crystal & space group & system & functional & remark & magnetic moment [μ_B/atom] & lab value \\
\hline
AuCoIn & P6$_{3}$/mmc & - & LDA & - & 0.1 & - \\
Sc$_{2}$V$_{2}$CoCu & P4/mmm & - & WC & - & 0.1 & - \\
Hf2MoO8Ti & P2 & - & PBEsol & - & 0.2 & - \\
TiCoGe & P$\bar{6}$2m & +1.5% biaxial strain in the (0001) plane & RPBE & - & 0.1 & - \\
Zr$_{3}$VN & Cmcm & on the lattice of Zr3AlN & PBEsol & - & 0.5 & - \\
SrMn$_{2}$As$_{2}$ & P$\bar{3}$m1 & +1.6% biaxial strain in the (0001) plane & BLYP & - & 0.0 & - \\
La$_{3}$FeAl$_{2}$O$_{9}$ & P4/mmm & -2% biaxial strain in the (001) plane & PBEsol & doubtful & 0.2 & - \\
VNb$_{2}$CN$_{2}$ & I4mm & - & r²SCAN & - & 0.3 & - \\
CaGdPt$_{2}$B$_{2}$ & Pmc2$_{1}$ & - & PBE+U & - & 0.0 & - \\
CoAg$_{2}$Cu$_{5}$ & P3m1 & -0.75% uniaxial strain along [1-100] & WC & - & 0.2 & - \\
B20 MnSi & - & -2.4% uniaxial strain along [110] & PBEsol & - & 0.4 & unstrained MnSi (P213): saturation moment per atom = 0.2 μB (magnetization measurement) \\
Gd2FeB4 & Ibam & - & PBE+U & - & 2.3 & - \\